Task: estimate the r2SCAN result for fcc Pd.
Answer: isotropically averaged Drude plasma energy 7.510 eV and orientationally averaged ρλ figure of merit 4.330 10⁻¹⁶ Ω m²
Experiment gives Pd (Fm-3m) a plasma energy of 6.5 eV (crystalline, Drude range up to 0.16 eV, damping 0.16 eV, optical).